Simulation summary

When a vacant W site in amorphous W$_{64}$B$_{20}$N$_{16}$ (unweighted average over sites) is calculated with RPBE on r2SCAN geometries (remark: not checked against measurements; a learned potential made the glass; sites were chosen for an easy hop of the host's atom), the ΔE‡ for a neighboring W atom hopping into the vacancy is 0.75 eV.